According to GGA-PBEsol, SrCa5P3At3 (space group Cm) has a mean clamped-ion dielectric constant of 6.633 and a long-wavelength index of refraction (isotropic average) of 2.575.

At the r²SCAN level, K2SrCd2S4 (space group C2/m) shows a mean clamped-ion dielectric constant of 4.085 and a long-wavelength index of refraction (isotropic average) of 2.021.

According to r²SCAN, HgGaAlTe3Se (space group P1) (remark: doubtful) has a mean clamped-ion dielectric constant of 8.667 and a long-wavelength index of refraction (isotropic average) of 2.944.

At the r2SCAN+D3(BJ) level, AuGaSeS (space group C2) shows a mean clamped-ion dielectric constant of 6.794 and a long-wavelength index of refraction (isotropic average) of 2.607.

At the r2SCAN+D3(BJ) level, InAl2Ga3N6 (space group P1) shows a mean clamped-ion dielectric constant of 5.191 and a long-wavelength index of refraction (isotropic average) of 2.278.

According to GGA-PBEsol, KRbAg2O4 (space group Amm2) (at 5 GPa) has a mean clamped-ion dielectric constant of 4.691 and a long-wavelength index of refraction (isotropic average) of 2.166.

According to GGA-PBEsol, Be2SnGeAs4 (space group I-4) (remark: doubtful) has a mean clamped-ion dielectric constant of 13.37 and a long-wavelength index of refraction (isotropic average) of 3.657.

According to r²SCAN, In2GaAl2N5 (space group R3m) (-1% uniaxial strain along [1-100]) (remark: doubtful) has a mean clamped-ion dielectric constant of 5.738 and a long-wavelength index of refraction (isotropic average) of 2.395.

According to GGA-PBEsol, SrHfO3 (space group C2/m) has a mean clamped-ion dielectric constant of 3.956 and a long-wavelength index of refraction (isotropic average) of 1.989.

According to AM05, ordered LiCl0.5I0.5 (space group I-42d) (-3% biaxial strain in the (001) plane) has a mean clamped-ion dielectric constant of 2.961, a long-wavelength index of refraction (isotropic average) of 1.721 and a birefringence Δn (ne − no) of 0.013.

According to GGA-PBEsol, Li2ThGeSeS3 (space group Pm) (remark: doubtful) has a mean clamped-ion dielectric constant of 8.216 and a long-wavelength index of refraction (isotropic average) of 2.866.

According to PBEsol+U+D4, Zn3Se2Te (space group P3m1) (remark: doubtful) has a mean clamped-ion dielectric constant of 7.899 and a long-wavelength index of refraction (isotropic average) of 2.811.

According to r²SCAN, AgAl3As2Te2 (space group P-4m2) (-0.8% biaxial strain in the (100) plane) (remark: doubtful) has a mean clamped-ion dielectric constant of 8.000 and a long-wavelength index of refraction (isotropic average) of 2.829.

According to r²SCAN, MgZnSe2 (space group Cm) has a mean clamped-ion dielectric constant of 5.198 and a long-wavelength index of refraction (isotropic average) of 2.280.

At the r2SCAN+D3(BJ) level, CsRb2InI6 (space group R3) shows a mean clamped-ion dielectric constant of 3.052 and a long-wavelength index of refraction (isotropic average) of 1.747.

According to AM05, K2Rb2SeTe (space group R3m) has a mean clamped-ion dielectric constant of 3.376, a long-wavelength index of refraction (isotropic average) of 1.837 and a birefringence Δn (ne − no) of 0.001.

At the GGA-PBEsol level, HfTeH2 (space group R3m) (remark: doubtful) shows a mean clamped-ion dielectric constant of 21.84 and a long-wavelength index of refraction (isotropic average) of 4.674.

At the AM05 level, Mg3Zn2Te5 (space group I-4m2) (+2.25% uniaxial strain along [001]) shows a mean clamped-ion dielectric constant of 6.740, a long-wavelength index of refraction (isotropic average) of 2.596 and a birefringence Δn (ne − no) of -0.043.

At the LDA level, ordered Sn0.75Ge0.25O2 (space group P-4m2) (at 2.5 GPa) shows a mean clamped-ion dielectric constant of 3.951, a long-wavelength index of refraction (isotropic average) of 1.988 and a birefringence Δn (ne − no) of 0.013.

According to GGA-PBEsol, LiLaPtSn (space group F-43m) (remark: doubtful) has a mean clamped-ion dielectric constant of 24.54 and a long-wavelength index of refraction (isotropic average) of 4.954.

At the PBEsol+D4 level, Hg3Ga3Te2SeI3 (space group P31m) (remark: doubtful) shows a mean clamped-ion dielectric constant of 9.306 and a long-wavelength index of refraction (isotropic average) of 3.051.

According to GGA-PBEsol, Na4BaSr3As4 (space group P-43m) (remark: doubtful) has a mean clamped-ion dielectric constant of 6.688 and a long-wavelength index of refraction (isotropic average) of 2.586.

According to GGA-PBEsol, Sb3AsN4O4 (space group P1) has a mean clamped-ion dielectric constant of 4.342 and a long-wavelength index of refraction (isotropic average) of 2.084.

According to SOGGA, Mg2Zn2S3Se (space group P3m1) has a mean clamped-ion dielectric constant of 5.332, a long-wavelength index of refraction (isotropic average) of 2.309 and a birefringence Δn (ne − no) of -0.042.

According to N12, SrMoO4 (space group R-3m) (on the lattice of SrUO4) (remark: doubtful) has a mean clamped-ion dielectric constant of 14.59 and a long-wavelength index of refraction (isotropic average) of 3.820. When unstrained SrMoO4 (I41/a) is measured, the refractive index is 1.91 (at 589 nm).

According to GGA-PBEsol, LaHTeS (space group Pm) has a mean clamped-ion dielectric constant of 7.531 and a long-wavelength index of refraction (isotropic average) of 2.744.

According to AM05, Mg4SiGeO8 (space group I-4) has a mean clamped-ion dielectric constant of 2.855, a long-wavelength index of refraction (isotropic average) of 1.690 and a birefringence Δn (ne − no) of -0.007.

At the r2SCAN+D3(BJ) level, K2H2S (space group C2/c) shows a mean clamped-ion dielectric constant of 3.042 and a long-wavelength index of refraction (isotropic average) of 1.744.

At the EV93 level, Na2Se (space group Fdd2) shows a mean clamped-ion dielectric constant of 3.859 and a long-wavelength index of refraction (isotropic average) of 1.964.

At the GGA-PBEsol level, InGa6P7 (space group Imm2) (+2.4% biaxial strain in the (001) plane) (remark: doubtful) shows a mean clamped-ion dielectric constant of 11.12 and a long-wavelength index of refraction (isotropic average) of 3.335.

At the GGA-PBEsol level, Fr2LaInI6 (space group Fm-3m) shows a mean clamped-ion dielectric constant of 4.261, a long-wavelength index of refraction (isotropic average) of 2.064 and a birefringence Δn (ne − no) of 0.000.

According to r²SCAN, KYSe2 (space group C2/m) has a mean clamped-ion dielectric constant of 4.864 and a long-wavelength index of refraction (isotropic average) of 2.205.